Simulation summary

Compound	Space group	Case	Theory	Remark	N(E) within ~0.4 eV of EF [states/eV per atom]
AlCoSi	P21/m, #11	neutral cobalt-on-silicon antisite defect, 36-atom cell	r²SCAN+rVV10	doubtful: the average over energy may be far from the value at the Fermi level itself, and can even change the other way	0.443
Zn2Ca2SrSi2	R-3m, #166	neutral zinc monovacancy, 28-atom cell	r²SCAN+SOC	-	0.461